First-principles data

ordered In0.5Ga0.5As0.5Sb0.5 (R3m, no. 160), (11-20) face, film thickness 6.6 Å / PBE / E_vac − E_CBM 4.55 eV
ordered ZnS0.5Se0.5 (P-4m2, no. 115), neutral Li interstitial, relative to the pure elements, supercell of 32 atoms / PBE / formation enthalpy 0.54 eV